Simulation summary

Fe<sub>4</sub>SiO<sub>5</sub>(PO<sub>4</sub>)F (space group Pmn2<sub>1</sub>); a test of r²SCAN+U's magnetic order (no splitting calculated); mean altermagnetic splitting in HSE06 0.000 eV
CuTiF<sub>4</sub> (space group P2<sub>1</sub>/c); r²SCAN+rVV10 (remark: the magnetic order is undecided); net magnetic moment 0.17 μB per atom
Rb<sub>2</sub>Ti<sub>5</sub>O<sub>8</sub>N<sub>2</sub> (space group Cm); r²SCAN+rVV10; shear modulus 54 GPa; Young's modulus 135 GPa
La2Cu2Br (space group R-3m); PBE; formation energy -0.70 eV per atom